{"formula": "PtZrSnSTe₄Se", "sg": "Cm", "xc": "r²SCAN", "remark": "doubtful: the gap is so narrow that the bands may be inverted", "hole mass (harmonic mean over directions) [m_e]": 0.249}
{"formula": "YBa₂O₃F", "sg": "P4/nmm", "xc": "PBEsol", "hole mass (harmonic mean over directions) [m_e]": 1.170}
{"formula": "Au₂Ba₅O₈", "sg": "I4/mmm", "xc": "PBEsol+D3(BJ)", "hole mass (harmonic mean over directions) [m_e]": 1.635}
{"formula": "ScSeS", "sg": "P1̄", "xc": "r²SCAN", "hole mass (harmonic mean over directions) [m_e]": 0.379}
{"formula": "Mn₂GeBr₆", "sg": "C2/m", "xc": "rVV10", "remark": "doubtful: differences from other cells or methods may come from unequal k-meshes, smearings or other settings", "hole mass (harmonic mean over directions) [m_e]": 3.740}
{"formula": "AlAgS₂O₈", "sg": "C2/m", "xc": "r²SCAN", "remark": "doubtful", "hole mass (harmonic mean over directions) [m_e]": 3.804}
{"formula": "Te₄Bi₃AsCl₄", "sg": "Cm", "xc": "rev-vdW-DF2", "hole mass (harmonic mean over directions) [m_e]": 0.734}
{"formula": "AlGa3O4", "sg": "C2", "xc": "r²SCAN", "remark": "doubtful", "hole mass (harmonic mean over directions) [m_e]": 0.733}
{"formula": "In₃Rh₃Nb₃LiNa₂", "sg": "Imm2", "xc": "PBEsol", "remark": "doubtful", "hole mass (harmonic mean over directions) [m_e]": 0.333}
{"formula": "Sr4SiGeO8", "sg": "Cmmm", "xc": "N12", "remark": "doubtful", "hole mass (harmonic mean over directions) [m_e]": 1.451}
{"formula": "Pb₂GeBr₆", "sg": "P3̄1m", "xc": "rVV10", "hole mass (harmonic mean over directions) [m_e]": 0.817, "shear modulus (Hill average) [GPa]": 7.93, "Young's modulus (Hill average) [GPa]": 20.87, "elastic constant C11 [GPa]": 36.43, "elastic constant C12 [GPa]": 13.54}
{"formula": "Pt₂ZrSe₅Te", "sg": "Cm", "case": "2D sheet, 1L", "xc": "rVV10", "hole mass (harmonic mean over directions) [m_e]": 0.478}
{"formula": "InYN₂", "sg": "Pmmm", "xc": "PBEsol", "remark": "doubtful", "hole mass (harmonic mean over directions) [m_e]": 0.453}
{"formula": "VTlCs₂Se₄", "sg": "I4̄2m", "xc": "LDA", "hole mass (harmonic mean over directions) [m_e]": 1.441}
{"formula": "Ra4TeSH4", "sg": "Cmmm", "xc": "r²SCAN", "remark": "doubtful", "hole mass (harmonic mean over directions) [m_e]": 2.032}
{"formula": "K3ScH5F", "sg": "P1", "xc": "LDA", "remark": "doubtful", "hole mass (harmonic mean over directions) [m_e]": 1.906}